Calculated properties

With r2SCAN, we obtain for an O atom (bonded to 1 In, 2 Ga and 1 Zn; 3.56 Å from the defect) at an O vacancy holding two H (charge +2; as one H on metal and a hydroxyl; the missing O was bonded to 1 In, 1 Ga and 2 Zn; nearest metals Ga at 1.8 Å, In at 2.1 Å, Zn at 2.4 Å, Zn at 2.5 Å and In at 3.5 Å) in amorphous InGaZnO4 generated with a cooling rate of 270 K/ps (remark: not checked against measurements; a learned potential made the glass; without the cell's charged background, about 0.2 eV higher per unit of positive charge; with the core hole its sign may differ) an O 1s BE shift (initial state only) vs. mean O BE of the defect-free film of 0.73 eV and an O 1s binding energy shift in the initial-state approximation, relative to the same atom without the defect of 0.32 eV. Calculations on the reaction O-H* + O-HfI3* → (O)2HfI2* + HI (later ligand exchange; following O-H* + HfI4 → O-HfI3* + HI; the grafted Hf is bonded to one O and one OH of the surface) on amorphous SiO2 surface bearing 4.1 OH groups per nm² (lateral cell area of 1.45 nm²) with ωB97M-V//r²SCAN+rVV10 (remark: r2SCAN+rVV10 missed its lab check on barriers; one patch of a glass that a learned potential made) yield a ΔE‡ of 0.65 eV, a reverse barrier from the adsorbed products of 0.49 eV and a max(Ej − Ei) over all states i and later states j of the reaction path, including the desorbed state of 0.65 eV. Calculations on ruthenium (0001) substrate carrying an adsorbed layer of atomic nitrogen (lateral cell area: 1.02 nm²) with harmonic free energies on r²SCAN+rVV10//rev-vdW-DF2 (remark: rough, and ignores reactions) yield an equilibrium adsorbate coverage at 200 °C, p(N2) = 10 Pa of 3.9 per nm², an equilibrium adsorbate coverage at 300 °C, p(N2) = 10 Pa of 3.9 per nm² and an equilibrium adsorbate coverage at 400 °C, p(N2) = 10 Pa of 3.9 per nm². Calculations on a hafnium vacancy in HfO2 (space group Pca21, orthorhombic) (charge -3, spin 1/2, about C1 symmetry, nucleus: Hf with 7 O at 2.00 to 2.31 Å, 4.15 Å from the atom with the most spin) with HSE06 (remark: this charge is never the stable one; the electron may be partly the host's own) yield a spin density integrated over the atom's Voronoi cell of 0.007 electrons, a l = 1 component of the spin population in the atom's PAW sphere of 0.002 electrons and a d-orbital spin population in the atom's PAW sphere of 0.004 electrons. With r²SCAN on HSE06 geometries, we obtain for zinc at a substitutional site in diamond cubic Si (space group Fd-3m, cubic) (charge 0, spin 1, about C3v symmetry, nucleus: Si with 4 Si at 2.35 to 2.37 Å, 3.84 Å from the atom with the most spin, mean of 6 alike) (remark: the ground state is unsure; sensitive to the k-mesh; the isotropic part lacks core polarization) a ²⁹Si a_iso of -3.67 MHz and an axial component b of the ²⁹Si hyperfine tensor (A∥ = a + 2b) of -2.01 MHz.